First-principles data

Crystal, Case, Functional, Remark, "Energy of the reaction's starting structure, taking the isolated uncharged passivated site plus NH₃ in vacuum as zero [eV]", Transition-state energy relative to the isolated neutral passivated site and gas-phase NH₃ [eV], EFS relative to isolated neutral passivated site + NH₃(g) [eV]
"As dangling bond backed by one As atom, one Ga atom and one In atom near the Al₂O₃ interface with the As-terminated (001) face of In₀.₅Ga₀.₅As", "1.3 Å into the In0.5Ga0.5As from interface 1, the upper As-terminated (001) face of In0.5Ga0.5As against Al2O3, total charge 0, reaction: As-H + NH3 → As-NH2 + H2", r²SCAN, one path at one site in one model; may include a change elsewhere in the stack; not checked against measurements, -0.71, 1.37, 0.40